Calculations on a Zn atom (bonded to 4 O; to 5 O without the defect; 2.27 Å from the defect) at an O vacancy (charge 0; the missing O was bonded to 1 In and 3 Zn; nearest metals In at 1.6 Å, Zn at 1.8 Å, Zn at 2.3 Å, Zn at 2.4 Å and Ga at 3.6 Å) in a-InGaZnO (In:Ga:Zn = 1:1:2) with LAK on r2SCAN geometries (remark: such values missed their lab check; a learned potential made the glass) yield a nuclear quadrupole coupling constant C_Q of ⁶⁷Zn of 23.3 MHz. With HSE06 on r2SCAN geometries, we obtain for a Zn atom (bonded to 4 O; 3.87 Å from the defect) at an O vacancy holding one H (charge +1; as H on metal; the missing O was bonded to 2 In and 2 Ga; nearest metals Ga at 1.9 Å, In at 2.2 Å, Ga at 2.6 Å, In at 2.8 Å and In at 3.5 Å) in amorphous InGaZnO4 (cooled at 270 K/ps) (remark: such values missed their lab check; a learned potential made the glass) a nuclear quadrupole coupling constant C_Q of ⁶⁷Zn of 17.2 MHz. With LAK on r2SCAN geometries, we obtain for a Zn atom (bonded to 4 O at 1.90 to 2.30 Å) in amorphous Ga-Zn oxide (Ga:Zn = 1:5) (defect-free, quenched sample 1) (remark: such values missed their lab check; a learned potential made the glass) a nuclear quadrupole coupling constant C_Q of ⁶⁷Zn of 33.2 MHz. Calculations on a Zn atom (bonded to 4 O; 3.38 Å from the defect) at an O vacancy holding one H (charge +1; as H on metal; the missing O was bonded to 1 In and 2 Ga; nearest metals Ga at 1.9 Å, Ga at 1.9 Å, In at 2.7 Å, Zn at 3.4 Å and In at 3.5 Å) in a-InGaZnO (In:Ga:Zn = 1:3:2) with LAK on r2SCAN geometries (remark: such values missed their lab check; a learned potential made the glass) yield a nuclear quadrupole coupling constant C_Q of ⁶⁷Zn of 17.9 MHz. With HSE06 on r2SCAN geometries, we obtain for a Zn atom (neighbours O at 2.02, 2.04, 2.08, 2.13, 2.35 and 2.36 Å; nearest metal Zn at 2.71 Å; 2.47 Å from the defect) at interstitial H (charge +1; as a hydroxyl; nearest metals Zn at 2.4 Å, Zn at 2.4 Å, Zn at 2.5 Å, Zn at 2.7 Å and Zn at 2.8 Å) in amorphous In-Ga-Zn oxide (In:Ga:Zn = 1:1:4) (remark: such values missed their lab check; a learned potential made the glass) a nuclear quadrupole coupling constant C_Q of ⁶⁷Zn of -17.4 MHz and a quadrupolar asymmetry of 0.23. Calculations on a Zn atom (bonded to 4 O; 3.70 Å from the defect) at interstitial H (charge -1; as a hydroxyl; nearest metals Zn at 2.2 Å, Zn at 2.4 Å, In at 2.6 Å, In at 2.6 Å and In at 2.7 Å) in amorphous In-Zn oxide (In:Zn = 1:1) with HSE06 on r2SCAN geometries (remark: such values missed their lab check; a learned potential made the glass; metals trap two of the electrons, and in HSE06 such forms are almost never as stable as charge +1; includes a lasting rearrangement of the glass) yield a nuclear quadrupole coupling constant C_Q of ⁶⁷Zn of 12.0 MHz. With HSE06 on r2SCAN geometries, we obtain for a Zn atom (bonded to 3 O and 1 H; to 4 O without the defect; 1.76 Å from the defect) at interstitial H (charge -1; as H on metal; nearest metals Zn at 1.6 Å, Zn at 1.8 Å, Zn at 2.8 Å, Zn at 3.2 Å and Ga at 3.3 Å) in amorphous Ga-Zn oxide (Ga:Zn = 1:2) (remark: such values missed their lab check; a learned potential made the glass; usually not the lowest form at this charge; includes a lasting rearrangement of the glass; the sign means little, as η is near 1) a nuclear quadrupole coupling constant C_Q of ⁶⁷Zn of -15.4 MHz. Calculations on a Zn atom (bonded to 4 O; 3.25 Å from the defect) at an O vacancy (charge 0; the missing O was bonded to 3 In and 1 Zn; nearest metals In at 1.9 Å, In at 2.2 Å, Zn at 2.3 Å, In at 2.3 Å and Zn at 3.2 Å) in a-InGaZnO (In:Ga:Zn = 4:2:3) with LAK on r2SCAN geometries (remark: such values missed their lab check; a learned potential made the glass; it may ionize in a larger cell) yield a nuclear quadrupole coupling constant C_Q of ⁶⁷Zn of 14.3 MHz. With HSE06 on r2SCAN geometries, we obtain for a Zn atom (bonded to 5 O; 3.97 Å from the defect) at an O vacancy holding two H (charge 0; as two H on metals; the missing O was bonded to 1 In and 3 Zn; nearest metals Zn at 1.9 Å, Zn at 1.9 Å, In at 2.1 Å, Zn at 2.2 Å and In at 3.6 Å) in a-InGaZnO (In:Ga:Zn = 5:1:6) (remark: such values missed their lab check; a learned potential made the glass) a nuclear quadrupole coupling constant C_Q of ⁶⁷Zn of 21.6 MHz. With LAK on r2SCAN geometries, we obtain for a Zn atom (bonded to 5 O; 3.73 Å from the defect) at an O vacancy holding one H (charge +1; as H on metal; the missing O was bonded to 2 In, 1 Ga and 1 Zn; nearest metals Zn at 1.9 Å, In at 2.2 Å, Ga at 2.4 Å, In at 2.6 Å and Zn at 3.1 Å) in a-InGaZnO (In:Ga:Zn = 2:1:2) (remark: such values missed their lab check; a learned potential made the glass) a nuclear quadrupole coupling constant C_Q of ⁶⁷Zn of 13.7 MHz. Calculations on a Zn atom (bonded to 4 O at 1.91 to 2.07 Å) in indium zinc oxide (amorphous, 1 In per 5 Zn) (defect-free, quenched sample 2) with r2SCAN with semicore states (remark: such values missed their lab check; a learned potential made the glass) yield a nuclear quadrupole coupling constant C_Q of ⁶⁷Zn of 25.5 MHz. With HSE06 on r2SCAN geometries, we obtain for a Zn atom (bonded to 4 O; 3.84 Å from the defect) at interstitial H (charge -1; as a hydroxyl; nearest metals Zn at 2.3 Å, Zn at 2.4 Å, Ga at 2.4 Å, Zn at 2.7 Å and Zn at 2.9 Å) in amorphous In-Ga-Zn oxide (In:Ga:Zn = 1:3:6) (remark: such values missed their lab check; a learned potential made the glass; metals trap two of the electrons, and in HSE06 such forms are almost never as stable as charge +1; the sign means little, as η is near 1) a nuclear quadrupole coupling constant C_Q of ⁶⁷Zn of -29.5 MHz.